DFT results

MoO2Br2 + HI → MoO(OH)Br2I (addition, gas phase)
functional: ωB97X-D3(BJ)
Hirshfeld (stockholder) charge of molybdenum in the product: 0.77 e

bare W(110), inhibitor layer of 1-hexyne (bound by BuCCH → C6H9* + ½ H2), 1.48 nm² cell
functional: optB88-vdW//r2SCAN+rVV10
remark: r2SCAN+rVV10 missed its lab check on layers' densities and losses
reaction energy per additional molecule on increasing the coverage from 0 to 0.7 nm⁻²: -3.69 eV
reaction energy per additional molecule on increasing the coverage from 0.7 to 1.3 nm⁻²: -3.81 eV
reaction energy per additional molecule on increasing the coverage from 1.3 to 2 nm⁻²: -3.79 eV
reaction energy per additional molecule on increasing the coverage from 2 to 2.7 nm⁻²: -4.02 eV
reaction energy per additional molecule on increasing the coverage from 2.7 to 3.4 nm⁻²: -3.71 eV
reaction energy per additional molecule on increasing the coverage from 3.4 to 4 nm⁻²: -3.42 eV

elementary reaction Ta(CH3)2* + H* → Ta(CH3)* + CH4* on ε-TaN(10-11) with N termination
functional: rev-vdW-DF2
remark: this method missed its lab check; the saddle is only one stage's, and another may be higher; DFT didn't follow the whole path
ΔE‡ from the separately adsorbed reactants: 1.85 eV

hydrogen-covered silicon (001) 2×1 surface, reaction SiHCl3(g) + H* → SiHCl2* + HCl(g) (exchange with a surface group; the two bonds swap partners) at a surface Si atom, slab model with a 2.36 nm² lateral cell
functional: r2SCAN+rVV10
remark: not checked against measurements
energy barrier measured from the adsorbed state: 1.94 eV
apparent activation energy (TS relative to the separated reactants): 1.64 eV
reverse activation barrier measured from the adsorbed final state: 1.20 eV
effective energy barrier including the desorption step (largest climb from any state to any later state): 1.94 eV

solid Si3NH9 (SMILES [SiH3]N([SiH3])[SiH3]), crystalline molecular solid, P-1 symmetry, primitive-cell Z = 2
functional: rev-vdW-DF2
D_calc: 1.154 g/cm³
lowest zone-center optical phonon frequency: 40 cm^-1

amorphous In-Ga-Zn oxide (In:Ga:Zn = 3:1:2), In atom (bonded to 4 O and 1 H; to 5 O without the defect; 2.02 Å from the defect) at an O vacancy holding two H (charge 0; as two H on metals; the missing O was bonded to 4 In; nearest metals In at 1.9 Å, In at 2.2 Å, In at 2.4 Å, In at 2.4 Å and Ga at 3.4 Å)
functional: HSE06 on r2SCAN geometries
remark: such values missed their lab check, which had only other elements; a learned potential made the glass
¹¹⁵In NMR quadrupolar coupling parameter C_Q: 248 MHz

uncovered (111) face of iridium, C atom (in C14H17Ru; bonded to 2 H and 2 C; one of 2 alike) of the adsorbed product of the step Ru(EtCp)2 → C14H17Ru* + H* (Ru(EtCp)2 dissociates at a C-H bond of an ethyl's CH3), at a coverage of 0.98/nm²
functional: r2SCAN+rVV10
remark: the product may have lower forms
bonded C–H distance: 1.10 Å
shortest C–C bond length: 1.49 Å
longest C–C bond length: 1.53 Å
height along the surface normal, measured from the adsorbate-free slab's topmost heavy atom: 3.4 Å

isolated Na⁰–Lu⁰ atom pair, lowest-energy state found, with respect to the isolated atoms
functional: scalar-relativistic PBE0
remark: not checked against measurements
two-body interaction energy at 1.2 Å separation: 41.71 eV
two-body interaction energy at 1.3 Å separation: 28.78 eV
two-body interaction energy at 1.4 Å separation: 20.01 eV
two-body interaction energy at 1.5 Å separation: 14.01 eV
two-body interaction energy at 1.6 Å separation: 9.876 eV
two-body interaction energy at 1.8 Å separation: 5.183 eV